Simulation summary

Task: estimate the r2SCAN+rVV10 result for Mo(110), with half a layer of O in threefold hollows (2×1), after adsorbing 21.5 F per nm² (1.12 nm² cell) (remark: a rebuilt layer, which a real surface needn't reach; from a provisional projection).
Answer: mean ICOHP before the modification step for the back bonds to molybdenum that remain intact, at a lifted surface molybdenum atom bonded to 6 of the added fluorine atoms -1.73 eV and average ICOHP of the intact back bonds to Mo after modification, for a lifted surface Mo atom bonded to 6 added F -1.85 eV